[DD-r²SCAN] monoclinic ZrO2, S replacing O, O site, CN = 3 (Zr), d_avg = 2.09 Å, M = 0 μB (q = +6), 1 μB (q = +5), metastable at q = +5 (remark: it has rearranged away from the named sites; one charge is never the lowest (negative U); an unsure charge correction; such values missed their lab check): optical ionization energy (vertical) for electron detrapping from charge +5 = 2.58 eV
[HSE] monoclinic Ga2O3, Cu replacing Ga, Ga site, CN = 6 (O), d_avg = 2.00 Å, M = 3 μB (q = +1), 2 μB (q = 0) (remark: the host also self-traps holes; such energies were too low in their lab check): vertical photoionization energy for hole emission from charge state +1 = 1.58 eV